DFT results

- Al substituting for Co at the Σ9 (221)[1-10] symmetric tilt grain boundary in fluorite CoSi2, replacing the least crowded cobalt atom, one solute atom for every 1.27 nm²: DFT (r2SCAN) (remark: not checked against measurements) segregation energy from a substitutional site in bulk CoSi2 (negative if bound) -0.81 eV